Calculated properties

crystal & space group & system & measured & theory & remark & result \\
\hline
TiNb3Co8 & P3m1 & - & - & DFT (r2SCAN) & doubtful & DOS within ~0.4 eV of E_F 1.208 states/eV per atom; spin polarization near E_F -21.15 %; maximum site-projected spin moment 1.782 μ_B \\
BaIr₂Sn₂(1 0 0) surface & P4/nmm, No. 129 & film 9.1 angstroms in thickness & - & r2SCAN+D3(BJ)-ATM & - & DOS within ~0.2 eV of E_F 0.570 states/eV per atom \\
NiAg₇ & Fmmm, No. 69 & - & - & DFT-PBEsol & - & DOS within ~0.4 eV of E_F 0.445 states/eV per atom \\
Nb₄MoGe₃(1 0 1) surface & I4/mcm, No. 140 & film 6.8 angstroms in thickness & - & DFT (r2SCAN) & - & work function φ 4.02 eV \\
AlB7Sb8 & Imm2 & - & - & DFT-PBEsol & - & volume per atom 20.3 Å3/atom \\
CrSb₃S₈ & R3̄m, No. 166 & - & - & rev-vdW-DF2 & - & DOS within ~0.4 eV of E_F 0.303 states/eV per atom; spin polarization near E_F -9.23 %; maximum site-projected spin moment 2.274 μ_B \\
MgPbBr₄ & P2/m, No. 10 & freestanding sheet, layer count 2 & - & TASK & - & conduction band minimum below the vacuum level 2.55 eV \\
Al6P5Sb & P3m1 & - & - & TPSS & doubtful: it includes the strain energy of another functional's geometry & ΔH_f -0.51 eV atom⁻¹ \\
BeZn₅S₃Se₃ & Cm, No. 8 & - & - & hybrid DFT (HSE06) & - & calculated widest DOS gap near the Fermi level E_F 2.905 eV; calculated gap between the highest occupied and lowest unoccupied levels 2.905 eV \\
SrCu₂Se₂(112̄0) surface & P3̄m1, No. 164 & film 8.2 angstroms in thickness & - & WC & - & conduction band minimum below the vacuum level 2.95 eV \\
Sc₄IrCu₂In(112̄0) surface & R3̄m, No. 166 & film 9.3 angstroms in thickness & - & DFT-PBEsol & - & DOS within ~0.2 eV of E_F 0.792 states/eV per atom \\
InSn₃Bi(0 1 0) surface & P2₁/m, No. 11 & film 8.0 angstroms in thickness & - & HISS+SOC & doubtful: the cells may differ in a second way, such as a distortion that only some of them made, so their differences needn't come from the stated change & work function φ 4.23 eV \\
VPtSe4 & C2/m & sheet, 1 layer & - & r2SCAN+D3(BJ) & - & ΔH_f -0.50 eV atom⁻¹ \\
Sc₂Co₃Ga & P6₃/mmc, No. 194 & - & - & DFT-PBEsol & - & DOS within ~0.4 eV of E_F 1.237 states/eV per atom; shear modulus (VRH average) 64.40 GPa; VRH-averaged elastic modulus E 169.9 GPa; elastic modulus C11 268.0 GPa; elastic modulus C12 96.82 GPa; elastic modulus C13 103.1 GPa \\
ordered GaTe₀.₁₂₅Se₀.₃₇₅S₀.₅ & Pm, No. 6 & neutral Te antisite on the Se site (site 2 of 3), supercell size: 32 atoms & - & DFT (LDA) & - & calculated widest DOS gap near the Fermi level E_F 0.835 eV; calculated gap between the highest occupied and lowest unoccupied levels 0.835 eV \\
SrCuO₂ & Cmcm, No. 63 & Cu-site Mo, on 1 of 8 sublattice sites & - & DFT-PBEsol & - & DOS within ~0.4 eV of E_F 0.222 states/eV per atom; maximum site-projected spin moment 0.135 μ_B \\
Y₂NiZnO₆ & R3̄, No. 148 & - & - & DFT (r2SCAN) & - & electron band mass 2.28 m0 \\
ordered CdS₀.₈Te₀.₂(1 0 0) surface & I4̄m2, No. 119 & film 4.2 angstroms in thickness & - & DFT-PBEsol & - & surface energy γ 0.32 J/m^2 \\
MoCoGe & - & (001) film, about 14 Å thick (on the ordered crystal's own axes), with Hf for the outermost Mo & - & DFT (r2SCAN) & doubtful & work function φ 3.90 eV \\
ScSe₂ & P1̄, No. 2 & freestanding sheet, 1-layer slab & - & rVV10 & - & conduction band minimum below the vacuum level 4.63 eV \\
ordered Hf₀.₂Ti₀.₈Te₂ & P3̄m1, No. 164 & Te-site As (site 5 of 5), on 1 of 30 sublattice sites & - & rVV10 & - & DOS within ~0.4 eV of E_F 0.499 states/eV per atom \\
Nb₂VGa₃F₁₈ & P1̄, No. 2 & - & - & TM & - & calculated band gap 0.90 eV \\
In₃Se₂S₂ & R3m, No. 160 & neutral S vacancy (site 1 of 2), 28-atom supercell, elemental reference states & - & r2SCAN+rVV10 & - & energy of formation 1.55 eV \\
Mg2Sc2Au2AgZn & P-4m2 & - & - & r2SCAN+D3(BJ) & - & DOS within ~0.4 eV of E_F 0.483 states/eV per atom \\
RuFeIrSi(1 1 0) surface & F4̄3m, No. 216 & film 6.2 angstroms in thickness & - & r2SCAN+rVV10 & - & work function φ 4.90 eV \\
ordered NiGe₀.₂₅Si₀.₇₅(1 0 0) surface & Pmn2₁, No. 31 & film 8.3 angstroms in thickness & - & DFT (r2SCAN) & - & surface energy γ 1.88 J/m^2 \\
ordered Si₀.₅Sn₀.₅ & I2₁3, No. 199 & - & - & DFT (r2SCAN) & - & volume per atom 24.6 Å3/atom \\
ordered W₀.₅Mo₀.₅SSe & C2/m, No. 12 & freestanding sheet, layer count 2 & - & HSEsol & - & conduction band minimum below the vacuum level 4.27 eV \\
Al₃As₂Sb(101̄0) surface & P6₃mc, No. 186 & film 3.6 angstroms in thickness & - & HLE16 & - & conduction band minimum below the vacuum level 4.14 eV \\
NaSrAs(1 1 0) surface & F4̄3m, No. 216 & film 10.1 angstroms in thickness & - & optB88-vdW & - & conduction band minimum below the vacuum level 2.93 eV \\
PtNi₃Al₄ & I4/mmm, No. 139 & neutral Pt vacancy, supercell size: 32 atoms & - & DFT (r2SCAN) & - & average nearest-neighbor outward relaxation at the defect site -0.135 angstrom; maximum host-atom displacement 0.137 angstrom \\
Ag & Fm-3m & (311) surface, 4.9 Å film & Ag (Fm-3m): mean surface energy = 1.1 J/m² & SCC-DFTB (tight binding) & - & surface energy γ 1.16 J/m^2 \\